First-principles data

yttrium orthoborate in #62, element: O | r2SCAN, with a core hole | average O 1s binding energy (core-hole method): 528.95 eV | span of 1s XPS binding energies over all oxygen sites: 0.11 eV
copper niobium oxide Cu3Nb2O8 in #2, element: O | r2SCAN, with a core hole | average O 1s binding energy (core-hole method): 528.79 eV | span of 1s XPS binding energies over all oxygen sites: 0.42 eV
Y4Al2O9 in P21/c, element: O | r2SCAN, with a core hole | average O 1s binding energy (core-hole method): 527.77 eV | span of 1s XPS binding energies over all oxygen sites: 1.15 eV